First-principles data

V$_{\mathrm{O}}$ (q = 0) in Ca$_6$Sn$_2$O (space group Fm$\bar{3}$m) (cell size N$_{atoms}$ = 36) was studied in DD-RSH-CAM, where its calculated widest band gap in the vicinity of the Fermi level equals 0.495 eV and its calculated E$_{LUMO}$ − E$_{HOMO}$ equals 0.495 eV.
Within LDA, TiCoIr (space group Imma) is found to have a DOS near E$_F$ (about ±0.4 eV) of 1.397 states/eV per atom.
Within PBEsol, the CoCu$_2$Al$_3$(11$\bar{2}$0) surface (space group P3m1) (thickness t = 5.4 Å) is found to have a DOS near E$_F$ (about ±0.2 eV) of 0.643 states/eV per atom, a spin polarization near the Fermi level of -28.77 % and a largest on-site spin moment of 1.088 μB.
Within SevenNet-l3i5 (machine-learned potential), NbWGe$_2$Si$_2$ (space group C2/m) is found to have a compression modulus of 182 GPa.